First-principles data

Ba3SrS6 (space group Imm2) | r2SCAN | harmonic average of the effective mass of holes over crystal directions 1.144 m_0
Sr3Si6N2O12 (space group P-3) | WC | harmonic average of the effective mass of holes over crystal directions 2.056 m_0
SnGeSi6O16 (space group C2/m) | r2SCAN | harmonic average of the effective mass of holes over crystal directions 1.335 m_0
Zn2SiO4 (zinc silicate) (space group Pbam) | LDA | harmonic average of the effective mass of holes over crystal directions 1.139 m_0
InAl2N3 (space group Cm) | PBE (remark: doubtful) | harmonic average of the effective mass of holes over crystal directions 1.383 m_0
CuAu-type In0.5Ga0.5P | PBEsol | harmonic average of the effective mass of holes over crystal directions 0.161 m_0 | highest Γ-point phonon frequency of the simulation cell 340.3 cm^-1 | formation energy referenced to the F-43m phases of GaP and InP 24.39 meV per atom
Hf2ZrS6 (space group C2/m), 2D sheet, 1 layer | PBE+D3(BJ) | harmonic average of the effective mass of holes over crystal directions 0.255 m_0
BaSrZr2O6 (space group Fm-3m) | PBEsol (remark: doubtful) | harmonic average of the effective mass of holes over crystal directions 1.218 m_0